## amorphous Si3N4 with 4.3 NH2 and 4.3 NH per nm², reaction N-H* + HBpin → N-B(pin)* + H2 (HBpin = pinacolborane), 1.16 nm² cell
optB88-vdW//r2SCAN+rVV10 results
remark: r2SCAN+rVV10 missed its lab check on barriers; its edge-sharing tetrahedra may be unusually reactive; one patch of a glass that a learned potential made; the slab has a lower form
activation barrier (from the adsorbed state): 1.04 eV
transition-state energy (relative to the separated reactants): 0.04 eV

## bare ruthenium(0001), reaction C4H7O* + H2O → butanal + OH* at a full inhibitor layer of butanal (bound by butanal → C4H7O* + ½ H2; 3.8 per nm²), 1.57 nm² surface unit cell
rev-vdW-DF2//r2SCAN+rVV10 results
remark: r2SCAN+rVV10 missed its lab check on layers' densities and losses; includes a rearrangement of the surface
activation barrier (from the adsorbed state): 0.54 eV

## bare platinum(111), reaction Mo(MeCp)(CO)2(NO) → Mo(MeCp)(CO)(NO)* + CO* (Mo(MeCp)(CO)2(NO) = dicarbonyl(methylcyclopentadienyl)(nitrosyl)molybdenum), 1.07 nm² surface unit cell
rev-vdW-DF2//r2SCAN+rVV10 results
remark: r2SCAN+rVV10 missed its lab check on barriers; a lower path may exist; its electronic state is in doubt
activation barrier (from the adsorbed state): 0.23 eV
transition-state energy (relative to the separated reactants): -2.48 eV

## amorphous TiO2 with 4.1 OH per 100 Å² of surface, reaction C6H11* + H2 → C6H12 + H* at a full inhibitor layer of 3-hexyne (bound by hexyne + H* → C6H11*; 2.7 per nm²), 1.46 nm² surface unit cell
rev-vdW-DF2//r2SCAN+rVV10 results
remark: r2SCAN+rVV10 missed its lab check on layers' densities and losses; one patch of a glass that a learned potential made
activation barrier (from the adsorbed state): 3.06 eV
transition-state energy (relative to the separated reactants): 2.98 eV
reaction energy (from the separated reactants to the adsorbed products): -0.66 eV
reaction energy (from the separated reactants to the separated products): -0.15 eV
desorption energy of the gaseous product: 0.52 eV

## 4H-SiC(0001) that is otherwise covered with H, reaction H(g) + CH3* → CH4(g) (abstraction by a radical) at a surface Si atom, neighbouring Si site occupied by H, cell area 0.98 nm²
rev-vdW-DF2//r2SCAN+rVV10 results
remark: r2SCAN+rVV10 missed its lab check on barriers
activation barrier (from the adsorbed state): 0.70 eV
transition-state energy (relative to the separated reactants): 0.67 eV
reverse barrier (from the adsorbed products): 1.81 eV

## Si(100)-(2×1) slab fully H-capped at the dimers, one H per dimer atom, etch step Cl2(g) → Cl (on its neighbour Si) + Cl (on the site's own Si), with the surface's Si-Si (the named bond) parted (the first reaction of Cl2 near the Si-Si dimer bond of (*Si)2(*SiH)SiH), surface unit cell of 1.18 nm²
rev-vdW-DF2//r2SCAN+rVV10 results
remark: r2SCAN+rVV10 missed its lab check on barriers; another bond may react more easily
activation barrier (from the adsorbed state): 0.18 eV
transition-state energy (relative to the separated reactants): -0.02 eV
reverse barrier: 3.22 eV
overall barrier (largest rise from any state to a later one): 0.18 eV

## α-cristobalite SiO2(101) with 4.9 single silanols per nm², reaction O-MoCl4* + N2H4 → O-MoCl3(NHNH2)* + HCl (co-reactant's ligand exchange; following O-H* + MoCl5 → O-MoCl4* + HCl; the grafted Mo is bonded to one O of the surface), 1.63 nm² cell
HSE06-D3(BJ)//r2SCAN+rVV10 with a CCSD(T) cluster correction results
remark: r2SCAN+rVV10 missed its lab check on barriers; a lower path may exist
activation barrier (from the adsorbed state): 1.50 eV
transition-state energy (relative to the separated reactants): -0.23 eV

## adsorbate-free Cu(110), etch step CCl4(g) → CCl2 (on 2 Cu) + 2 Cl (each on 2 Cu), where the CCl2 is held only through its Cl, with no bond from its C to the surface (CCl4 breaking its C-Cl bond), surface unit cell of 1.08 nm²
r2SCAN+rVV10 results
remark: not checked against measurements; no saddle was found
activation barrier (from the start of the path): 0.00 eV

## clean GaP(001)-2×4 with mixed dimers, reaction Ga(CH3)3(g) → Ga(CH3)2* + CH3* (dissociative adsorption; Ga(CH3)2 goes to the P atom and CH3 to the Ga atom) at the two atoms of one dimer (bare Ga and bare P), 2.36 nm² cell
r2SCAN+rVV10 results
remark: this method missed its lab check on barriers; no saddle was found; the barrier from the intact adsorbed state is unknown
activation barrier (from the start of the path): 0.00 eV

## AlN(10-10) passivated with NH2 on Al and H on N, one on each top-layer atom, reaction N-H* + N-AlMe2* → (N)2AlMe* + CH4 (later ligand exchange; following N-H* + AlMe3 → N-AlMe2* + CH4; the grafted Al is bonded to one N and one NH2 of the surface), surface cell area 0.93 nm²
ωB97M-V//r2SCAN+rVV10 results
remark: r2SCAN+rVV10 missed its lab check on barriers; a higher saddle may lie on the way; a lower path may exist
activation barrier: 1.71 eV
reverse barrier (from the adsorbed products): 1.13 eV

## a-WO3 surface (4.1 OH nm⁻²) representing the native oxide of tungsten, reaction butanal → butanal* (bound by its C and its O), 1.46 nm² surface unit cell
ωB97M-V//r2SCAN+rVV10 results
remark: r2SCAN+rVV10 missed its lab check on barriers; a higher saddle may lie on the way; an unconfirmed saddle; one patch of a glass that a learned potential made
activation barrier (from the adsorbed state): 1.13 eV
transition-state energy (relative to the separated reactants): 0.07 eV

## amorphous Al2O3 with 7.2 OH per 100 Å² of surface, reaction OH* + BuCCH → C6H9* + H2O (BuCCH = 1-hexyne), 1.11 nm² surface unit cell
ωB97M-V//r2SCAN+rVV10 results
remark: r2SCAN+rVV10 missed its lab check on barriers; includes a surface proton's move; one patch of a glass that a learned potential made; the slab has a lower form
activation barrier (from the adsorbed state): 1.30 eV

## P-doped silica glass (PSG, atomic P/Si = 1/8, Si32P4O74 supercell), reaction Si-O + H2O → Si-OH + H-O of one molecule with one Si-O bond, 3-bond average, typical sites
r2SCAN on r2SCAN+rVV10 geometries results
remark: barely checked against measurements; the glass is a bond-switching model; probably about 0.2 eV too low, to judge by coupled cluster on molecules
activation barrier (from the molecule's lowest state beside the bond): 1.79 eV

## fluorinated m-HfO2(-111), F areal density 18.3 × 10¹⁴ cm⁻², ligand transfer F* + AlCl(CH3)2 → CH3* + AlFCl(CH3), which hands CH3 to a top Hf atom (originally bonded to 5 F and 3 O), surface unit cell of 1.31 nm²
rev-vdW-DF2//r2SCAN+rVV10 results
remark: r2SCAN+rVV10 missed its lab check on barriers; a higher saddle may lie on the way; other bonds change too; the barrier may be largely the molecule's release from another site; the starting site has a lower form; the surface is metastable, as it has a lower form
activation barrier (from the adsorbed state): 1.10 eV
transition-state energy (relative to the separated reactants): -0.06 eV
reverse barrier (from the adsorbed products): 0.68 eV
overall barrier (largest rise from any state to a later one, desorption included): 1.55 eV

## otherwise clean 2×1-reconstructed Si(001) with one Ge atom at the closest like top site that shares no bond with the site, reaction GeH3* → GeH2* + H* (decomposition of an adsorbed fragment; the group's H moves to a surface Si atom that is three or more bonds from its site, and its Ge atom bonds to a surface Ge atom that is two bonds from its site) at the two atoms of one dimer (Si-GeH3 and Si-H), surface cell area 2.36 nm²
RPBE//r2SCAN+rVV10 results
remark: r2SCAN+rVV10 missed its lab check on barriers; a bare dimer is flat rather than buckled in some state; a lower path may exist; a spin crossing wasn't calculated; a structure isn't fully relaxed
activation barrier: 0.86 eV
reverse barrier: 1.01 eV

## GaN(0001), with OH on three in four of the top Ga atoms and H2O on the rest, reaction O-H* + MoO2Cl2 → O-MoO2Cl* + HCl (first ligand exchange), 1.05 nm² cell
HSE06-D3(BJ)//r2SCAN+rVV10 results
remark: r2SCAN+rVV10 missed its lab check on barriers; a higher saddle may lie on the way; a lower path may exist; other bonds change too; the polar slab has an unscreened field
activation barrier (from the adsorbed state): 1.73 eV
transition-state energy (relative to the separated reactants): 0.38 eV
reverse barrier (from the adsorbed products): 1.14 eV
overall barrier (largest rise from any state to a later one, desorption included): 1.73 eV

## Ge(100)-(2×1), with one OH and one H on each dimer, and every OH on the same side of the row, reaction O-H* + ZrCl4 → O-ZrCl3* + HCl (first ligand exchange), 1.28 nm² cell
ωB97M-V//r2SCAN+rVV10 results
remark: r2SCAN+rVV10 missed its lab check on barriers
activation barrier (from the adsorbed state): 0.95 eV
transition-state energy (relative to the separated reactants): -0.89 eV
reverse barrier (from the adsorbed products): 0.09 eV
overall barrier (largest rise from any state to a later one, desorption included): 0.95 eV

## TiN(111) with a full monolayer of O at the next-layer N lattice sites and 1/3 ML H bonded to O, reaction O-H* + SiMe3(NMe2) → O-SiMe3* + HNMe2 (SiMe3(NMe2) = (dimethylamino)trimethylsilane), 0.93 nm² surface unit cell
optB88-vdW//r2SCAN+rVV10 results
remark: r2SCAN+rVV10 missed its lab check on barriers; a higher saddle may lie on the way
activation barrier (from the adsorbed state): 1.44 eV
transition-state energy (relative to the separated reactants): 0.11 eV

## hydroxylated monoclinic ZrO2(-111) surface with a bridging OH density of 4.5 nm⁻², reaction O-H* + Zr(NMe2)4 → O-Zr(NMe2)3* + HNMe2 (first ligand exchange), surface cell area 1.33 nm²
ωB97M-V//r2SCAN+rVV10 results
remark: r2SCAN+rVV10 missed its lab check on barriers; a higher saddle may lie on the way; a lower path may exist
activation barrier (from the adsorbed state): 0.53 eV
transition-state energy (relative to the separated reactants): -2.79 eV
reverse barrier (from the adsorbed products): 0.88 eV
overall barrier (largest rise from any state to a later one, desorption included): 0.78 eV

## bare cobalt(0001), reaction Mo(MeCp)(CO)2(NO) → Mo(MeCp)(CO)(NO)* + CO* (Mo(MeCp)(CO)2(NO) = dicarbonyl(methylcyclopentadienyl)(nitrosyl)molybdenum), 0.84 nm² surface unit cell
RPBE//r2SCAN+rVV10 results
remark: r2SCAN+rVV10 missed its lab check on barriers; a higher saddle may lie on the way
activation barrier (from the adsorbed state): 0.42 eV
transition-state energy (relative to the separated reactants): 0.08 eV

## Cu2O(100) with a bridging OH density of 5.6 nm⁻², as a model of the native oxide on Cu, reaction RuCp2 → C10H9Ru* + H* (by C-H scission; RuCp2 = bis(cyclopentadienyl)ruthenium), 1.43 nm² surface unit cell
r2SCAN+rVV10 results
remark: this method missed its lab check on barriers; a higher saddle may lie on the way
activation barrier (from the adsorbed state): 1.65 eV
transition-state energy (relative to the separated reactants): 0.75 eV

## InP(100)-(2×2), ending in P dimers with one H each, etch step *In + *PH2 + HF(g) → *In-F + PH3(g) (HF turning PH2 into PH3; once the site has reacted with 1 HF), surface unit cell of 1.39 nm²
RPBE//r2SCAN+rVV10 results
remark: not checked against measurements; a spin crossing wasn't calculated
activation barrier (from the adsorbed state): 0.43 eV
transition-state energy (relative to the separated reactants): 0.24 eV

## bare molybdenum(110), reaction Ru(tmm)(CO)3 → C7H5O3Ru* + H* (by C-H scission; Ru(tmm)(CO)3 = tricarbonyl(trimethylenemethane)ruthenium), 1.12 nm² surface unit cell
r2SCAN+rVV10 results
remark: this method missed its lab check on barriers; the adsorbed molecule has a nearly broken bond
activation barrier (from the adsorbed state): 0.55 eV

## clean (001) surface of GaAs in the c(4×4)β structure, reaction H2(g) → H* + H* (dissociative adsorption) at the two atoms of one dimer (bare As and bare As), site: central dimer of a block, cell area: 1.28 nm²
RPBE//r2SCAN+rVV10 results
remark: r2SCAN+rVV10 missed its lab check on barriers
activation barrier (from the adsorbed state): 2.22 eV
transition-state energy (relative to the separated reactants): 2.26 eV
overall barrier (largest rise from any state to a later one): 2.26 eV

## low-k organosilicate glass (SiCOH) with a 1:1 CH3:Si ratio (Si22C22O33H66 supercell), reaction Si-O + H2O → Si-OH + H-O of one molecule with one Si-O bond, at the bond giving the lowest saddle point located
rev-vdW-DF2 on r2SCAN+rVV10 geometries results
remark: barely checked against measurements; the glass is a bond-switching model; probably about 0.2 eV too low, to judge by coupled cluster on molecules
activation barrier (from the molecule's lowest state beside the bond): 1.09 eV

## amorphous InGaZnO4 with 6.9 OH per nm², reaction Ru(EtCp)2 → Ru(EtCp)* + EtCp* (Ru(EtCp)2 = bis(ethylcyclopentadienyl)ruthenium), 1.16 nm² cell
rev-vdW-DF2//r2SCAN+rVV10 results
remark: r2SCAN+rVV10 missed its lab check on barriers; crowded by its periodic images; one patch of a glass that a learned potential made; the saddle covers only part of the step; the slab has a lower form
activation barrier (from the adsorbed state): 2.33 eV
transition-state energy (relative to the separated reactants): 1.25 eV

## bare W(110), reaction CF3C2H4SH → C3H4F3S* + H* (by C-H scission), 1.13 nm² cell
RPBE//r2SCAN+rVV10 results
remark: r2SCAN+rVV10 missed its lab check on barriers
activation barrier (from the adsorbed state): 1.06 eV
transition-state energy (relative to the separated reactants): 0.30 eV

## bixbyite In2O3(111) with a bridging hydroxyl coverage of 3.4 OH/nm², reaction O-H* + Ti(OiPr)4 → O-Ti(OiPr)3* + iPrOH (first ligand exchange), surface cell area 1.78 nm²
RPBE//r2SCAN+rVV10 results
remark: r2SCAN+rVV10 missed its lab check on barriers
activation barrier (from the adsorbed state): 0.30 eV
transition-state energy (relative to the separated reactants): 1.11 eV
reverse barrier (from the adsorbed products): 0.82 eV
overall barrier (largest rise from any state to a later one, desorption included): 1.11 eV

## Al2SiO5 in non-crystalline form, reaction Si-O + HF → Si-F + H-O of one molecule with one Si-O bond, single typical site: bond length 1.63 Å, Si under attack with 4 O neighbors, departing O with 2 Si neighbors and a bond angle of 170°
PBE0-D3(BJ) on r2SCAN+rVV10 geometries results
remark: barely checked against measurements; a learned potential made the glass; other bonds change too; probably about 0.2 eV too low, to judge by coupled cluster on molecules; the search is unsure in glasses with a metal; the highest of 2 saddles; includes the molecule's move from another atom, where it may react more easily
activation barrier (from the molecule's lowest state beside the bond): 1.30 eV

## amorphous Si:H at 10 at.% H concentration (cell composition H12Si108), reaction Si-Si + H2 → Si-H + H-Si of one molecule with one Si-Si bond, at one reaction site screened for a low transition-state energy, with a 2.37 Å bond, first shell of attacked Si: 4 Si, of leaving Si: 4 Si at 84°, 121° and 131° from that bond
PBE0-D3(BJ) on r2SCAN+rVV10 geometries results
remark: barely checked against measurements; a learned potential made the glass; other bonds change too; probably about 0.2 eV too low, to judge by coupled cluster on molecules; the highest of 2 saddles; a higher saddle may lie on the way
activation barrier (from the molecule's lowest state beside the bond): 0.99 eV

## GeS2 in non-crystalline form, reaction Ge-S + H2O → Ge-OH + H-S of one molecule with one Ge-S bond, single typical site: bond length 2.23 Å, Ge under attack with 4 S neighbors, departing S with 2 Ge neighbors and a bond angle of 109°
PBE0-D3(BJ) on r2SCAN+rVV10 geometries results
remark: barely checked against measurements; a learned potential made the glass; other bonds change too; probably about 0.2 eV too low, to judge by coupled cluster on molecules; includes the molecule's move from another atom, where it may react more easily
activation barrier (from the molecule's lowest state beside the bond): 1.13 eV